DFT results

Sn3Cl4Br2 (P-3m1, no. 164) by r2SCAN+rVV10 → formation energy -1.1 eV per atom
Pt5Zn3 (Cmmm), +2% uniaxial strain along [001] by r²SCAN → density of states within about 0.2 eV of the Fermi level 0.491 states/eV per atom, energy relative to the unstrained cell 2.300 meV/atom, uniaxial stress, positive in tension 2.762 GPa
rhodium cobalt carbide RhCo3C (Pm-3m, no. 221) by SCAN+rVV10 → magnetic moment 1.3 μB per atom
intermetallic IrRhCoCu (P3m1, no. 156) by GGA-PBEsol → volume 13 Å³ per atom
magnesium copper zinc selenide MgCuZn2Se4 (I-42m, no. 121), uniaxial ε_[100] = +2%, ε⊥ = 0 by AM05 → density of states within about 0.2 eV of the Fermi level 0.666 states/eV per atom
CrBrI2 (Ama2, no. 40) by HSE (remark: not the ground state) → largest spin moment on one atom 3.149 μB
hafnium sulfide Hf5S4 (I4/m, no. 87) by r²SCAN → density 9.630 g/cm³, mean distance to the nearest neighbour 2.637 Å, lattice constant a 10.15 Å, lattice constant c 3.413 Å, mean distance from the S site to its 6 nearest neighbours 2.656 Å
manganese zirconium oxide MnZrO3 (R3c, no. 161), (0001)-plane biaxial strain: +1.5% by rigid-ion Morse (force field) → energy relative to the unstrained cell 4.499 meV/atom, mean in-plane stress, positive in tension 3.864 GPa
intermetallic TaCoRuAl5 (Pmm2, no. 25) by MACE-MPA-0 (machine-learned potential) (remark: doubtful: it relaxed to a cell whose proportions differ from the given one's by over 8%) → bulk modulus 162 GPa
Sc2AlBN4 (Pm, no. 6), cell parameters taken from Ga2AlBN4 by MS2 → calculated smallest direct gap 2.662 eV
intermetallic Ta2NbWCo8 (P-4m2, no. 115) by GGA-PBEsol → refractive index at 589 nm 2.638, refractive index at 193 nm 1.290
intermetallic MnPt7 (I4/mmm, no. 139), uniaxial strain ∥ [001]: +2.25% by GGA-PBEsol → density 19.79 g/cm³, mean transverse strain -0.815 %